We ran DFT (PBEsol) on Ba2 Ge4 Pb1 Rh2 Sn1 (Amm2) and found that its speed of sound (longitudinal, polycrystalline) is 4.041 km s⁻¹, its transverse elastic wave velocity in the polycrystal is 2.167 km s⁻¹ and its θ_D from the mean sound velocity is 254.3 K.

When B1 Ga3 P4 (Amm2) is calculated with r2SCAN meta-GGA, the speed of sound (longitudinal, polycrystalline) is 6.473 km s⁻¹, the transverse elastic wave velocity in the polycrystal is 3.650 km s⁻¹ and the θ_D from the mean sound velocity is 453.4 K.

When Os2 Pd4 Ru1 (C2/m) is calculated with DFT (PBEsol), the speed of sound (longitudinal, polycrystalline) is 5.412 km s⁻¹, the transverse elastic wave velocity in the polycrystal is 2.946 km s⁻¹ and the θ_D from the mean sound velocity is 404.5 K.

When As1 In6 P4 Sb1 (C222) is calculated with DFT (PBEsol), the speed of sound (longitudinal, polycrystalline) is 4.332 km s⁻¹, the transverse elastic wave velocity in the polycrystal is 2.330 km s⁻¹ and the θ_D from the mean sound velocity is 257.4 K.

We ran DFT (PBEsol) on spinel cadmium aluminate and found that its speed of sound (longitudinal, polycrystalline) is 7.325 km s⁻¹, its transverse elastic wave velocity in the polycrystal is 3.650 km s⁻¹ and its θ_D from the mean sound velocity is 556.7 K.

When Mg1 Mn1 Sc2 (P4/mmm) is calculated with DFT (PBEsol), the speed of sound (longitudinal, polycrystalline) is 5.520 km s⁻¹, the transverse elastic wave velocity in the polycrystal is 3.049 km s⁻¹ and the θ_D from the mean sound velocity is 377.4 K.

We ran PET-OMAD-S (machine-learned potential) on ReO3-type tungsten(VI) oxide and found that its speed of sound (longitudinal, polycrystalline) is 7.574 km s⁻¹, its transverse elastic wave velocity in the polycrystal is 4.231 km s⁻¹ and its θ_D from the mean sound velocity is 584.9 K. Experiment gives WO3 (phase not stated) a Debye temperature of 380 K (1 to 55 K, calorimetric, heat capacity).

When Al2 As3 Ga1 In3 Sb3 (P31m) is calculated with DFT (PBEsol), the speed of sound (longitudinal, polycrystalline) is 4.170 km s⁻¹, the transverse elastic wave velocity in the polycrystal is 2.272 km s⁻¹ and the θ_D from the mean sound velocity is 246.7 K.